DFT results

K3MgCuBiO6 (space group C2) / r²SCAN / formation energy: -1.53 eV atom⁻¹
cubic TaPtAl (space group No. 216) / optB88-vdW / mean atomic volume: 18.6 Å^3/atom
tetragonal GaAsS₄ (space group No. 82), at 4.5 GPa / r2SCAN0 / theoretical lowest direct band-gap energy E_dir: 4.010 eV
cubic SrMg₂In (space group No. 216) / r²SCAN / formation energy: -0.22 eV atom⁻¹
Cu2ZnSnS4 (space group I-4) / revPBE0 / theoretical energy gap: 2.02 eV
trigonal ordered Mg₀.₅Cd₀.₅S₀.₅Se₀.₅ (space group No. 156), at 2 GPa / r²SCAN / theoretical lowest direct band-gap energy E_dir: 1.827 eV
La2AgCu (space group P4/mmm) / r2SCAN+SOC / formation energy: -0.19 eV atom⁻¹
SrAg (space group R-3m) / vdW-DF-C09 / D(E) averaged from about 0.2 eV below to about 0.2 eV above E_F: 0.520 states/eV per atom / average v_F: 5.965 10⁵ m/s
tetragonal ordered Hf₀.₅Zr₀.₅PdCuAl (space group No. 115) / WC / formation energy: -0.63 eV atom⁻¹
tetragonal SrAgBi (space group No. 109), at 4 GPa / SCAN+rVV10 / D(E) averaged from about 0.2 eV below to about 0.2 eV above E_F: 0.307 states/eV per atom
LaTeF (space group P63/mmc) / PET-MAD-S 1.6 (machine-learned potential) / Hill-averaged shear modulus G_H: 34.09 GPa / Hill-averaged Young's modulus: 87.88 GPa / elastic stiffness coefficient c11: 135.1 GPa / elastic stiffness coefficient c12: 64.51 GPa / elastic stiffness coefficient c13: 38.59 GPa / elastic stiffness coefficient c33: 91.55 GPa
rhombohedral Ca₂AuO₂Br (space group No. 166) / HSE06 (remark: doubtful: it includes the strain energy of another functional's geometry) / formation energy: -2.14 eV atom⁻¹
Mg2IrAl3 (space group P63/mmc) / HISS+SOC / D(E) averaged from about 0.4 eV below to about 0.4 eV above E_F: 0.298 states/eV per atom
monoclinic Zr₃S₂SeTe₃ (space group No. 8), at 6 GPa / rVV10 / mean atomic volume: 24.5 Å^3/atom
InGaPAs (space group Pmm2) / LDA / mean atomic volume: 23.4 Å^3/atom
trigonal Ga₆N₂P₃As (space group No. 156) / r²SCAN / lattice constant a: 3.664 angstrom / c: 18.13 angstrom / volumetric mass density: 4.839 g cm⁻³ / average nearest-neighbor distance ⟨d_NN⟩: 2.163 angstrom / shortest N–neighbor distance in the first coordination shell: 1.943 angstrom / maximum first-shell N–neighbour separation r_max: 2.180 angstrom